{"compound": "ScZrCoZn", "space_group": "P4mm, No. 99", "system": "+1.5% shear, axes [001] and [100]", "method": "DFT-LDA", "net magnetization [μ_B/atom]": 0.00}
{"compound": "ScNb2Mn3", "space_group": "P4/mmm, No. 123", "method": "MS-PBEl", "remark": "doubtful: it relaxed to a cell whose proportions differ from the given one's by over 8%", "net magnetization [μ_B/atom]": 0.77}
{"compound": "CoGaF6", "space_group": "R-3, No. 148", "method": "SCAN+rVV10", "net magnetization [μ_B/atom]": 0.50}
{"compound": "Ba2Co2Zn", "space_group": "R-3m", "method": "DFT (PBEsol)", "net magnetization [μ_B/atom]": 0.28}
{"compound": "SrMn2NAs", "space_group": "Cmcm", "system": "on the lattice of CaMn2NAs", "method": "WC", "net magnetization [μ_B/atom]": 0.00}
{"compound": "Ti2CuAl3", "space_group": "R-3m, No. 166", "system": "+2.25% (11-20) biaxial strain, out-of-plane dimension fixed", "method": "DFT-LDA", "net magnetization [μ_B/atom]": 0.00}
{"compound": "CoPt8", "space_group": "I4/mmm, No. 139", "system": "-0.75% (001) biaxial strain", "method": "TM", "net magnetization [μ_B/atom]": 0.40}
{"compound": "Gd2ScInO", "space_group": "P4/mmm, No. 123", "method": "WC", "remark": "not the ground state", "net magnetization [μ_B/atom]": 2.84}
{"compound": "CuSnO3", "space_group": "Pnma, No. 62", "method": "DFT (PBEsol)", "net magnetization [μ_B/atom]": 0.20}
{"compound": "NiPt5Fe2", "space_group": "I4/mmm, No. 139", "system": "-3.6% (001) biaxial strain", "method": "DFT (PBEsol)", "net magnetization [μ_B/atom]": 1.07}
{"compound": "VAu4", "space_group": "C2/m, No. 12", "method": "DFT-LDA", "net magnetization [μ_B/atom]": 0.00, "experiment": "VAu4 (phase not stated): saturation moment per atom = 0.166 μB (4.2 K, at 44 kOe, ordered by annealing under compression)"}
{"compound": "VPbO2", "space_group": "R-3m", "system": "-1% uniaxial strain along [11-20]", "method": "optB88-vdW", "net magnetization [μ_B/atom]": 0.45}
{"compound": "FeNi4", "space_group": "I4/m", "method": "DFT-LDA", "net magnetization [μ_B/atom]": 1.03, "experiment": "Ni0.8Fe0.2 (alloy, Fm-3m): saturation moment per atom = 1 μB"}
{"compound": "rutile CrO2", "method": "SCAN", "remark": "not the ground state", "net magnetization [μ_B/atom]": 0.00, "experiment": "saturation moment per atom = 0.67 μB (rutile, magnetization)"}
{"compound": "MnCo5", "space_group": "P-62m", "method": "r2SCAN meta-GGA", "net magnetization [μ_B/atom]": 2.09}
{"compound": "HfFe5", "space_group": "F-43m, No. 216", "system": "pressurized to 2.5 GPa", "method": "optPBE-vdW", "net magnetization [μ_B/atom]": 1.71}